[DFT-r2SCAN] ZnCdW2O8 (P2), under uniaxial strain of -1.6% in the [100] direction: mean electron mass = 1.96 m_e
[DFT-r2SCAN] MgCdCl4, sheet, +1% uniaxial strain in its plane, at right angles to a shortest lattice vector: ionization energy = 8.24 eV